| compound | symmetry | case | theory | conduction band minimum below the vacuum level [eV] | experiment |
|---|---|---|---|---|---|
| BaTiO3 (barium titanate) | P21/m, #11 | (001) surface, 12.6 Å film | vdW-DF2 | 2.1 | BaTiO3 (P4mm): electron affinity 3.82 eV |
| (100) FrLiZnPo2 surface | I-4m2, #119 | 4.6 Å film | SG4 | 3.1 | - |
| CdSnZnO3 | P21/m | (010) surface, 6.6 Å film | r2SCAN+D3(BJ) | 4.1 | - |
| Zr2TiS6 | C2/m, #12 | 2D form, 2 layers | r2SCAN-L | 5.5 | - |